Computed values

| Formula | Symmetry | Case | Theory | Result |
|---|---|---|---|---|
| Al4PAs3 | Pmm2 | - | GW (G₀W₀@PBE) | computed E_gap 1.9 eV |
| GeSSe | - | nanosheet | GLLB-SC | electron effective mass 0.28 m_0 |